Computed values

With ωB97M-V//ωB97X-D3(BJ), we obtain for gaseous Rh(MeCp)(C2H4) (name: (ethylene)(methylcyclopentadienyl)rhodium) a Rh(4d) character of the attached electron's orbital at the anion's equilibrium geometry of 56 %, a C(2p) character of the attached electron's orbital at the anion's equilibrium geometry of 33 %, a Rh(5s) character of the attached electron's orbital at the anion's equilibrium geometry of 6 % and a root-mean-square orbital radius r_rms of the excess electron (relaxed anion) of 1.8 Å.
With ωB97M-V//ωB97X-D3(BJ), we obtain for gaseous RhCp(N2) (name: (cyclopentadienyl)(dinitrogen)rhodium) a Rh(4d) character of the attached electron's orbital at the anion's equilibrium geometry of 61 %, a C(2p) character of the attached electron's orbital at the anion's equilibrium geometry of 24 %, a N(2p) character of the attached electron's orbital at the anion's equilibrium geometry of 13 % and a root-mean-square orbital radius r_rms of the excess electron (relaxed anion) of 1.9 Å.
Calculations on gaseous RhFCl (name: chlorofluororhodium) with ωB97M-V//ωB97X-D3(BJ) yield a Rh(4d) character of the attached electron's orbital at the anion's equilibrium geometry of 58 %, a Rh(5s) character of the attached electron's orbital at the anion's equilibrium geometry of 31 %, a F(2p) character of the attached electron's orbital at the anion's equilibrium geometry of 5 %, a Cl(3p) character of the attached electron's orbital at the anion's equilibrium geometry of 4 % and a root-mean-square orbital radius r_rms of the excess electron (relaxed anion) of 1.5 Å.
Calculations on gaseous Rh(acac)3 (name: tris(acetylacetonato)rhodium) with ωB97M-V//ωB97X-D3(BJ) yield a Rh(4d) character of the attached electron's orbital at the anion's equilibrium geometry of 66 %, an O(2p) character of the attached electron's orbital at the anion's equilibrium geometry of 23 % and a root-mean-square orbital radius r_rms of the excess electron (relaxed anion) of 1.7 Å.
Calculations on gaseous RhCl(PF3)2 (name: chlorobis(trifluorophosphine)rhodium) with ωB97M-V//ωB97X-D3(BJ) yield a Rh(4d) character of the attached electron's orbital at the anion's equilibrium geometry of 46 %, a P(3s) character of the attached electron's orbital at the anion's equilibrium geometry of 19 %, a P(3p) character of the attached electron's orbital at the anion's equilibrium geometry of 12 %, a Cl(3p) character of the attached electron's orbital at the anion's equilibrium geometry of 10 %, a F(2p) character of the attached electron's orbital at the anion's equilibrium geometry of 7 % and a proportion of the additional electron's orbital in the relaxed negative ion not described by the free atoms' occupied shells of 5 %.
Calculations on gaseous Rh(C2H4)(CO) (name: carbonyl(ethylene)rhodium) with ωB97M-V//ωB97X-D3(BJ) yield a Rh(4d) character of the attached electron's orbital at the anion's equilibrium geometry of 75 %, a Rh(5s) character of the attached electron's orbital at the anion's equilibrium geometry of 18 %, a C(2p) character of the attached electron's orbital at the anion's equilibrium geometry of 5 % and a root-mean-square orbital radius r_rms of the excess electron (relaxed anion) of 1.4 Å.